rhombohedral GaIn2O6Sc (#146), -1.5% (10-10) biaxial strain; GGA-PBEsol; calculated smallest direct gap: 2.593 eV